Computed values

Calculations on monoclinic HfZrPt2Se8 [C2/m, #12] with PET-MAD-S 1.6+D3(BJ) (machine-learned potential) (remark: doubtful: the cell and its end members may not have kept one structure) yield an E_mix (ref. HfPtSe4 and ZrPtSe4, both P2/m) of -0.715 meV per atom.